Simulation summary

Q: What does r2SCAN give for Zr replacing Ag in 3R-AgInO2 (1 in 16)?
A: The substitution energy is -1.58 eV.